Calculated properties

At the DFT (r2SCAN) level, Ca2Pt6As (C2/m, no. 12) shows an elastic modulus c44 of 30.4 GPa, an elastic modulus c55 of 47.2 GPa, an elastic modulus c66 of 75.0 GPa, an elastic modulus c15 of 8.1 GPa, an elastic modulus c25 of -2.0 GPa and an elastic modulus c35 of 9.3 GPa. At the r2SCAN+U level, NaLa2WO6 (P21/c, no. 14) shows a magnitude of C_Q(La) of 65.2 MHz, a La NQR frequency ν_NQR (highest line) of 13.7 MHz, a V_zz at the W nucleus of -27.9 ×10²¹ V/m² and a W quadrupolar asymmetry parameter η_Q of 0.28. At the r2SCAN+SOC level, LaBiO4 (P21/c) shows a hole-band spin splitting of 0.00 meV, a linear-in-k valence-band spin-splitting parameter of 0.00 eV Å, a CB spin splitting of 0.00 meV and a SOC-induced spin-splitting parameter α (conduction band) of 0.00 eV Å. According to DFT (r2SCAN), Sc4GaAsTe2 (P2/m, no. 10) has a density of states at the Fermi level of 0.27 per eV per atom. At the hybrid DFT (HSE06) level, C22H18CuLu2N2O18 (P-1, no. 2) shows a computed E_g (direct) of 4.12 eV. At the DFT (r2SCAN) level, Ca2Pt3Ge4 (Cmce) shows a ⟨V_Bader⟩(Ca) of 13.0 Å^3, a ⟨V_Bader⟩(Pt) of 22.4 Å^3 and a ⟨V_Bader⟩(Ge) of 17.6 Å^3. At the DFT (r2SCAN) level, W2CrIr9 (P4/mmm, no. 123) shows a ⟨V_Bader⟩(W) of 11.8 Å^3, a ⟨V_Bader⟩(Cr) of 9.2 Å^3 and a ⟨V_Bader⟩(Ir) of 15.5 Å^3. According to hybrid DFT (HSE06), PbPtCl6 (lead hexachloroplatinate) (R-3m, no. 166) has a computed band-gap energy of 2.56 eV. At the DFT (r2SCAN) level, Li3Mn2PuSe6 (C2/m, no. 12) shows a net spin moment of 1.08 μ_B/atom. According to r2SCAN+U, SrNi2TeO6 (R3, no. 146) has a hole effective mass in the ab plane of 5.7 m_e and a hole effective mass along the c axis of 4.9 m_e. According to r2SCAN+U, Cs2Li2CoO4 (P-1, no. 2) has a ΔE_f of -1.61 eV per atom. At the r2SCAN+U+rVV10 level, CsK2MnCl8 (P2/m, no. 10) shows a mean atomic volume of 26.7 Å3/atom.